DFT results

When Nb8Fe15Ru in R-3m is calculated with DFT (r2SCAN), the density is 8.42 g/cm³, the energy above competing phases is 27 meV/atom, the cohesive energy is 5.36 eV/atom and the states at Fermi level is 1.01 per eV per atom.
When CuRuO3 in Imm2 is calculated with DFT (r2SCAN), the density is 7.02 g/cm³, the energy above competing phases is 92 meV/atom, the cohesive energy is 4.67 eV/atom and the states at Fermi level is 0.28 per eV per atom.
When InGaS3 in P61 is calculated with r2SCAN+rVV10, the density is 4.00 g/cm³, the energy above competing phases is 6 meV/atom and the cohesive energy is 3.76 eV/atom.
When ScBi3As4 in C2 is calculated with r2SCAN+rVV10, the density is 7.94 g/cm³, the energy above competing phases is 69 meV/atom, the cohesive energy is 3.38 eV/atom and the states at Fermi level is 0.07 per eV per atom.
We ran DFT (r2SCAN) on Hf4PtAu2Si in Amm2 and found that its density is 14.54 g/cm³, its energy above competing phases is 116 meV/atom, its cohesive energy is 6.05 eV/atom and its states at Fermi level is 0.72 per eV per atom.
We ran r2SCAN+U on Cu5FeRh6O13 in P-6m2 and found that its density is 6.84 g/cm³ and its energy above competing phases is 18 meV/atom.
We ran DFT (r2SCAN) on LaFe4Al8 in P1 and found that its density is 4.80 g/cm³ and its energy above competing phases is 29 meV/atom.
We ran r2SCAN+U on Cr5O12 in Pbcn and found that its density is 3.12 g/cm³ and its energy above competing phases is -7 meV/atom.
When TaFe3C in P4/mmm is calculated with DFT (r2SCAN), the density is 10.01 g/cm³, the cohesive energy is 6.08 eV/atom and the states at Fermi level is 0.394 per eV per atom.
When TlFeO(CO3) in Pbcm is calculated with r2SCAN+U, the density is 5.18 g/cm³ and the energy above competing phases is 61 meV/atom.
We ran DFT (r2SCAN) on InO in I4/mmm and found that its density is 5.97 g/cm³ and its cohesive energy is 4.17 eV/atom.
We ran r2SCAN+rVV10 on Y2PtP2S in Pm and found that its density is 6.58 g/cm³, its energy above competing phases is 237 meV/atom, its cohesive energy is 5.66 eV/atom and its states at Fermi level is 0.25 per eV per atom.